Simulation summary

We ran RPBE on rubidium dichromate (100) (C2/c, monoclinic) (remark: relaxed again to an a axis 12% longer than its try's) and found that its RPBE ΔE_ads(*H) is -0.13 eV.
We ran RPBE on L12 Ni₃Ge (111) (slab: large) and found that its RPBE ΔE_ads(*H) is -0.78 eV, its RPBE Ead(CH₃) is 0.50 eV and its difference in adsorption energy (H minus CH₃) calculated with the RPBE functional is -1.28 eV.
We ran RPBE on the (010) surface of Sc2Nb5Ga3Al20 (Cmmm) (slab: large) and found that its RPBE ΔE_ads(*H) is 0.11 eV, its RPBE ΔE_ads(*N) is -1.01 eV and its hydrogen adsorption energy minus nitrogen adsorption energy calculated with the RPBE functional is 1.12 eV.
We ran RPBE on NiCuZnAl (110) (F4̄3m, cubic) and found that its RPBE ΔE_ads(*H) is -0.09 eV.
When Co₃NiAl₂Si₄ (112̄0) (P3m1, trigonal) (slab: large) is calculated with RPBE, the RPBE ΔE_ads(*H) is -0.31 eV, the RPBE ΔE_ads(*N) is 0.09 eV and the hydrogen adsorption energy minus nitrogen adsorption energy calculated with the RPBE functional is -0.40 eV.
We ran RPBE on Ti₅Os₂O₂ (001) (P4/mmm, tetragonal) and found that its RPBE ΔE_ads(*H) is 0.26 eV.
We ran RPBE on NbGaAl₂ (112) (I4/mmm, tetragonal) (slab: large) and found that its RPBE ΔE_ads(*H) is -0.32 eV, its RPBE ΔE_ads(*N) is -0.62 eV and its hydrogen adsorption energy minus nitrogen adsorption energy calculated with the RPBE functional is 0.30 eV.
When PtCu₆Ga (111) (Fm3̄m, cubic) is calculated with RPBE, the RPBE ΔE_ads(*H) is -0.22 eV.
We ran RPBE on Y₂Mg₂NiCuBi₄ (011̄8) (R3m, rhombohedral) (remark: relaxed again to a volume 12% larger than its try's) and found that its RPBE ΔE_ads(*H) is -0.18 eV.
We ran RPBE on the (110) surface of MnCoRuSn (F-43m) and found that its RPBE ΔE_ads(*H) is -0.66 eV.
When NaTi₃W₂N₆ (0001) (R3̄m, rhombohedral) (slab: large) is calculated with RPBE, the RPBE ΔE_ads(*H) is -0.88 eV, the RPBE Ead(OH) is -1.45 eV and the difference in adsorption energy (H minus OH) calculated with the RPBE functional is 0.57 eV.
When WGa₄ (110) (Im3̄m, cubic) (slab: large) is calculated with RPBE, the RPBE ΔE_ads(*H) is -0.25 eV.